[r²SCAN+rVV10] Si0.5Ge0.5(100)-(2×1), with one H on each dimer atom, etch step (*Ge)(*GeH)(*Si)SiH + HCl(g) → (*Ge)(*Si)SiHCl + *GeH2 (HCl breaking the Si-Ge dimer bond), at a site where one Si atom starts bonded to H at 1.49, Si at 2.36, Ge at 2.40, Ge at 2.45 Å, 1.22 nm² cell (remark: not checked against measurements; one random arrangement of the alloy): E_ads before reaction (negative = bound) = -0.16 eV, reaction energy from the separated reactants to the product = -0.89 eV
[r²SCAN+rVV10] a-SiO2 (4.1 OH/nm²), reaction O-[C4H12NSi]* + AlMe2(OiPr) → O-AlMe(OiPr)* + [C4H12NSi]Me (AlMe2(OiPr) = isopropoxodimethylaluminium) at a full inhibitor layer of bis(dimethylamino)dimethylsilane (bound by SiMe2(NMe2)2 + H* → SiC4H12N* + C2H7N; 2.1 per nm²), in-plane cell area 1.45 nm² (remark: not checked against measurements; one patch of a glass that a learned potential made; the slab has a lower form): transition-state energy relative to the separated reactants = 0.59 eV, surface reaction barrier starting from the adsorbed state = 2.03 eV, adsorbed-product state energy with respect to the isolated reactants = -1.56 eV, reaction energy including product desorption, relative to the separated reactants = -0.29 eV
[rev-vdW-DF2] F in place of one Ru atom 2.3 Å below the stepped Ru(10-15) surface (remark: metastable, as the impurity lies over 1 eV lower away from the site): perpendicular height of fluorine measured from the outermost atoms of the clean surface = -2.98 angstrom, deviation of the fluorine atom from the regular lattice position = 0.74 angstrom, F–Ru NN distance = 2.14 angstrom, atoms-in-molecules (AIM) charge of fluorine = -0.66 e, greatest distance moved by a host atom = 0.16 angstrom
[HSE06-D3//r²SCAN+rVV10] H2O adsorbed on GaAs(110) with one OH on each top Ga and one H on each top As, molecularly adsorbed at 0.74 per nm² (remark: not checked against measurements; the surface is metastable, as it has a lower form; at best metastable, as a reacted form is lower in r2SCAN+rVV10): adsorption energy, defined as E(adsorbate/surface) − E(surface) − E(free adsorbate) = -0.68 eV
[PBE0-D3(BJ)] gas-phase reaction SiCl3(Me-amd) → SiCl3 + Me-amd, Me-amd: N,N'-dimethylacetamidinato (remark: not checked against measurements): ΔH_diss(298 K) of the bond = 406.7 kJ/mol, reaction entropy at 298 K and 1 bar = 200 J/(mol K)
[rev-vdW-DF2] sublimation 1/2 Ga2(C8H18As)2(Et)4(s) → GaAsC12H28(g) (C8H18As has SMILES CC(C)(C)[As-]C(C)(C)C), molecular crystal, SG P2/c, 2 f.u./primitive cell, hypothetical packing modeled on the In analog (remark: this method missed its lab check on differences between like compounds; probably too high, as the crystal has no thermal expansion or disorder): molar sublimation entropy Δ_subS_m(298 K, 1 bar) = 260 J/(mol K)
[detailed balance with unit sticking on optB88-vdW//rev-vdW-DF2] CH3CHNCH3(ads) on Cu(111) (remark: the same calculation in rev-vdW-DF2 missed its lab check on binding energies): desorption rate constant at 200 °C, log10(k/s⁻¹) = 8.6, desorption rate constant at 300 °C, log10(k/s⁻¹) = 9.9, desorption rate constant at 400 °C, log10(k/s⁻¹) = 10.8
[r²SCAN+rVV10] benzotriazole adsorbed on Si(100)-(2×1), with one Cl on each dimer atom, molecularly adsorbed at 0.85 per nm²: E_def(surface) = 0.01 eV, deformation energy of the adsorbate = 0.00 eV, interaction term of the adsorption energy, with adsorbate and surface in their deformed geometries = -0.42 eV, non-local dispersion part of the adsorption energy = -0.28 eV
[HSE06] freestanding 2H-WS2 (monolayer, 2% biaxial compressive strain) with one S interstitial inside the sheet (remark: a further charge may be stable): q at EF = E_VBM + Eg/2 = 0.00 e, stable charge state, max. = 1 e, lowest stable charge state = -1 e
[ωB97M-V//r²SCAN+rVV10] β-ZrF4(-111), reaction Zr* + 4 F* + 2 SiBr4(g) → Zr vacancy + ZrF2Br2(g) + 2 SiFBr3(g) at a top Zr atom (originally bonded to 6 F), 1.80 nm² cell (remark: r2SCAN+rVV10 missed its lab check on which materials etch): ΔE_overall per atom removed = 2.10 eV
[transition-state theory with Eckart tunneling on ωB97M-V//ωB97X-D3(BJ)] the gas-phase ligand exchange TiF4 + AlH3 → TiHF3 + AlH2F (remark: not checked against measurements; in ωB97M-V at 300 °C it's limited by collisions, so only an upper bound; overstated, as the saddle lies below the reactants): log10 k at 100 °C (high-pressure limit, k in cm³ molecule⁻¹ s⁻¹) = -9.4, log10 k at 200 °C (high-pressure limit, k in cm³ molecule⁻¹ s⁻¹) = -9.3, log10 k at 300 °C (high-pressure limit, k in cm³ molecule⁻¹ s⁻¹) = -9.3, log10 k at 400 °C (high-pressure limit, k in cm³ molecule⁻¹ s⁻¹) = -9.4
[RPBE ΔSCF on r²SCAN+rVV10 geometries] clean Mo(110), C atom (bonded to H and 2 C, and to Mo of the surface; C-C 1.43 to 1.46 Å, C-surface Mo 2.21 Å; one of 3 alike) of intact adsorbed benzene, adsorbed at a surface density of 0.89 × 10¹⁴ per cm² (remark: its lab check passed, but had no case like this): C 1s XPS peak position on a Fermi-referenced binding-energy scale calibrated with one measured line = 283.97 eV
[ωB97X-D3(BJ)] gaseous GeClBr3⁺, doublet, cation of: tribromochlorogermane: largest ∠Br–Ge–Cl = 118 deg
[DD-PBE0 on HSE06 geometries] monoclinic zirconium dioxide, Zr-site Fe, charge 0, spin 2, about C1 symmetry, nucleus: Fe with 6 O at 1.82 to 2.31 Å, part of the defect and with the most spin (remark: the ground state is unsure): Voronoi atomic spin population ρ = 3.651 electrons
[r²SCAN-D4//ωB97X-D3(BJ)] the gas-phase dissociation CF3COOH → CF3CO2 + H, parent molecule: trifluoroacetic acid (remark: not checked against measurements): ΔE_diss(0 K) = 4.40 eV
[r²SCAN with a full core hole] amorphous InGaZnO4, O atom (neighbours Zn at 1.97 Å (which has 4 O), Zn at 2.04 Å (3 O), Zn at 2.07 Å (4 O), In at 2.13 Å (5 O); 2.78 Å from the defect) at an O vacancy (charge 0; the missing O was bonded to 1 Ga and 2 Zn; nearest metals Zn at 1.6 Å, Ga at 1.7 Å, Zn at 1.8 Å, Zn at 2.7 Å and Zn at 3.3 Å) (remark: such values missed their lab check; a learned potential made the glass): O K-edge XAS onset shift vs. the same atom in the defect-free structure = 0.06 eV, change in oxygen K-edge X-ray absorption centroid energy from that of the same atom without the defect = -0.07 eV
[scalar-relativistic LDA] molybdenum–antimony neutral-atom pair in isolation, b = 0 trajectory on the lowest electronic state found, as a function of relative translational energy (remark: not checked against measurements): r_min(E = 1 eV) = 1.928 angstrom, r_min(E = 3 eV) = 1.862 angstrom, r_min(E = 10 eV) = 1.714 angstrom, r_min(E = 30 eV) = 1.504 angstrom, r_min(E = 100 eV) = 1.214 angstrom, r_min(E = 300 eV) = 0.950 angstrom
[r²SCAN+rVV10] a-SiN:H with 20 at.% H (Si44N62H26 model), one NH3 molecule, at the bottleneck of one simulation cell, within a ring of 6 Si and 6 N, centered 2.03 Å from the nearest atom of the unperturbed glass, shortest contact H···N 1.49 Å (remark: the glass is a bond-switching model; for the intact gas, which may also react with the glass; a lower path may be missing): hop length = 3.0 angstrom, largest net host-atom displacement for the hop across the barrier = 0.9 angstrom, activation energy for that single hop out of the shallower well (coarser computational settings) = 0.80 eV, diffusion barrier of that individual hop from its more stable site, with coarser settings = 2.59 eV
[r²SCAN-D4//ωB97X-D3(BJ)] the gas-phase dissociative ionization e⁻ + LaOCl → LaCl⁺ + O + 2 e⁻ (remark: not checked against measurements): 0 K thermochemical threshold energy = 13.35 eV
[LAK on r²SCAN geometries] GaN (space group P63mc) doped with 1.2×10²¹ cm⁻³ Ge (2.78% of the Ga sublattice), periodic neutral impurities, r2SCAN lattice of the undoped host, spin-orbit coupling neglected (remark: not checked against measurements): band velocity at the Fermi surface normalized to the undoped band's (corrected for the dopant array's band folding) = 1, unfolded spectral weight at the Fermi wave vector kF = 96 %, Ge contribution to the band at the Fermi level = 3.1 %, pre-doping band weight on the replaced atom at EF = 1.0 %
[r²SCAN + Boltzmann transport] Al-terminated C15 Al2Lu(100) with a flat, clean surface, primitive surface unit cell (remark: this method missed its lab check on pure metals): drift-momentum loss fraction 1 − p on electron scattering (specular = 0) = 0.349, resistivity increase due to surface scattering times film thickness, per surface, for thick films, averaged over the direction of current flow = 8.51 μΩ cm nm, surface-scattering resistivity × thickness per surface of a thick film, for transport along the more conductive of two perpendicular surface axes = 7.84 μΩ cm nm, additional resistivity × thickness (Δρ·t) due to one surface of a thick film, with current flowing along the higher-resistance of two perpendicular surface axes = 9.20 μΩ cm nm, unrelaxed 1 − p, with p the Fuchs specularity parameter (0 for specular reflection) = 0.362, excess resistivity × film thickness per surface, thick-film limit, assuming completely diffuse surface scattering = 24.40 μΩ cm nm
[r²SCAN+rVV10] non-centrosymmetric orthorhombic ZrO2 (Pca2_1) with a cation-site Al fraction of 12.5%, a compensating O-site vacancy fraction of 3.12% and the dopants filling neighbouring cation sheets one at a time perpendicular to the a direction, unstrained Zr28Al4O62 supercell (remark: the polar phase is strongly distorted): average Born effective charge of Al = 3.32 e, average Born effective charge of Zr = 5.29 e, average Born effective charge of O = -2.60 e
[PBEsol + Landauer transport] [1-100](11-27) symmetric tilt GB (tilt axis, then GB plane) in hcp Ti (remark: the same calculation in r2SCAN missed its lab check; a lower structure may exist; may depend on the cell's size; its magnetic state is unsure): areal resistance = 3.29 fΩ m², mean electron reflectance = 69.8 %, Landauer G/A = 0.2120 ×10¹⁵ S/m²
[harmonic transition-state theory on RPBE//rev-vdW-DF2] reaction Ta(N(CH3)2)3(NH3)* → Ta(HN(CH3)2)(N(CH3)2)2(NH2)* on N-terminated ε-TaN(10-11): log10 k_fwd (s⁻¹) at 200 °C = 5.5, log10 k_fwd (s⁻¹) at 300 °C = 6.9, log10 k_fwd (s⁻¹) at 400 °C = 7.8, log10 kr (s⁻¹) for the reverse reaction at 300 °C = 5.8